According to r²SCAN+rVV10, Tl2TeI2Cl4 (space group I4/m) has a hole effective mass in the ab plane of 1.3 m0 and a hole effective mass along [001] of 1.3 m0. According to r²SCAN+rVV10, B1 Br3 (space group P6_3/m) has an effective mass of electrons in the (001) plane of 1.8 m0 and an effective electron mass in the c direction of 5.1 m0. According to r2SCAN, La12Ni6Sn (space group Im-3) has a mean Bader basin volume V_Bader of La of 28.6 Å^3, a mean Bader basin volume V_Bader of Ni of 23.0 Å^3 and a mean Bader basin volume V_Bader of Sn of 47.4 Å^3. At the r2SCAN level, Ag3 Cl2 F6 Re1 (space group C2/m) shows an energy separation to the next valence band of the same spin of 0.13 eV. At the r2SCAN level, V5 W7 (space group C2/m) shows a bulk modulus B of 265 GPa. At the r2SCAN level, Au4 Bi1 Si1 (space group Cmcm) shows a cell volume per atom of 21.1 Å³ per atom. According to r2SCAN, Al3 Ga1 Sc12 (space group P4/mmm) has an electron population outside the atomic regions per formula unit of 1.62. According to r2SCAN, TlTe2O6 (space group Fd-3m) has a closest Te–O contact distance of 1.97 angstrom and a closest Tl–O contact distance of 3.19 angstrom. At the r²SCAN shifted to the HSE06 gap level, NaSn4(PO4)3 (space group R3c) shows a refractive index in the long-wavelength limit of 1.83, an optical dielectric constant of 3.37, an optical constant n at 589 nm of 1.89, a static electronic birefringence of 0.006, a birefringence Δn at 589 nm of 0.005 and an Abbe no. of 22. According to r²SCAN+rVV10, Bi3 La8 Se1 Te4 (space group R-3m) has an interband imaginary permittivity ε″ at 3 eV of 8.4 and an interband imaginary permittivity ε″ at 5 eV of 9.0. According to r²SCAN+rVV10, NaTlUS3 (space group P21/m) has a cell volume per atom of 25.1 Å³ per atom. According to r2SCAN, Ni1 Si2 Y2 Zn1 (space group Pmm2) has a resistivity–mean free path product along the worst axis of 18.2 ×10⁻¹⁶ Ω m².